Simulation summary

* single Ru adatom on the Cu_0.75Bi_0.25 top layer of Cu(111): transition-state theory on r²SCAN+rVV10 (remark: not checked against measurements; the adatom is metastable, as it's lower once it enters or rearranges the surface; functionals disagree on its spin; the added element's arrangement is assumed) rate per path of hopping in the easiest direction (25 °C) 63 s⁻¹, rate per path of hopping in the easiest direction (100 °C) 8500 s⁻¹, rate per path of hopping in the easiest direction (250 °C) 2.3e+06 s⁻¹, rate per path of hopping in the easiest direction (400 °C) 5.1e+07 s⁻¹
* a single Mo adatom on one layer of pseudomorphic Pt on Ru(0001): transition-state theory on r²SCAN+rVV10 (remark: not checked against measurements; the added element's arrangement is assumed) rate per path of hopping in the easiest direction (25 °C) 1.4e+10 s⁻¹, rate per path of hopping in the easiest direction (100 °C) 3.8e+10 s⁻¹